We ran r2SCAN on a (10-10)-oriented surface of hexagonal LiMg(NH3)2(BH4)3 (P63/m) (terminated by 2 H, with H beneath, from the bulk band edges) and found that its electron affinity is -0.59 eV.